Calculated properties

formula & system & functional & remark & change in adsorption energy relative to the clean surface (positive = weaker binding) [eV] \\
\hline
Ni(CH2CHCH2)Cp adsorbed on Ni/Si-terminated NiSi(111) precovered with 1.7 CH2CHCH2 per nm² & A = 1.16 nm² & RPBE//rev-vdW-DF2 & the same calculation in rev-vdW-DF2 missed its lab check on clean surfaces; it binds differently on the clean surface & 0.30 \\
SiH$_{3}$Cl on Si-terminated TaSi$_{2}$(10$\bar{1}$2) with a preadsorbed N(CH$_{3}$)$_{2}$ density of 3.9 × 10¹⁴ cm⁻² & A = 1.53 nm² & RPBE//rev-vdW-DF2 & the same calculation in rev-vdW-DF2 missed its lab check on clean surfaces; a pose with a barely broken bond is lower; an adsorbed state may be short-lived; it may split as it lands; it binds differently on the clean surface & 0.41 \\
Ni(CH$_{2}$CHCH$_{2}$)(CH$_{2}$CCH$_{2}$) on SiCl-precovered (8.6 nm⁻²) Ni-terminated δ-Ni$_{2}$Si(100), b<a<c & A = 1.05 nm² & RPBE//rev-vdW-DF2 & the same calculation in rev-vdW-DF2 missed its lab check on clean surfaces; the surface itself rearranges; the layer rearranges into a lower form than its reference; an adsorbed state may be short-lived; it binds differently on the clean surface & 3.03 \\
CH2 adsorbed on Mo(110) precovered with 1.7 PhEt per nm² & 1.75 nm² cell, PhEt: ethylbenzene & r2SCAN+rVV10//rev-vdW-DF2 & the same calculation in rev-vdW-DF2 missed its lab check on clean surfaces; the search may have missed a lower arrangement of the layer; the clean surface's cell may differ in width & -0.01 \\
Al(CH3)2Cl adsorbed on Al-terminated Al3Ti(110) precovered with 10.0 Cl per nm² & 1.4 nm² cell & r2SCAN+rVV10//rev-vdW-DF2 & the same calculation in rev-vdW-DF2 missed its lab check on clean surfaces; the surface itself rearranges; the layer rearranges into a lower form than its reference; an adsorbed state may be short-lived; an adsorbate has partly split; may include a further rebuilding of the surface & 3.63 \\
SiH3 adsorbed on Co/Si-terminated CoSi(100) precovered with 1.3 iPr-amd per nm² & 1.56 nm² cell, iPr-amd: N,N'-diisopropylacetamidinate & optB88-vdW//rev-vdW-DF2 & the same calculation in rev-vdW-DF2 missed its lab check on clean surfaces; the clean surface's cell may differ in width & -0.18 \\
CCHCHCHC/CoAl(110) adsorption system (Al/Co-terminated, 13.2 Al/nm² preadsorbed) & A = 0.91 nm² & r2SCAN+rVV10//rev-vdW-DF2 & the same calculation in rev-vdW-DF2 missed its lab check on clean surfaces; the energy of spin polarization is rev-vdW-DF2's; the slab's lower magnetic state isn't used & 1.46 \\
SiHCl$_{3}$ adsorbed on Si-terminated Mo$_{3}$Si(110) precovered with 14.8 F per nm² & A = 1.35 nm² & rev-vdW-DF2 & this method missed its lab check on clean surfaces; the surface itself rearranges; the layer rearranges into a lower form than its reference; may include a further rebuilding of the surface; it binds differently on the clean surface & 0.18 \\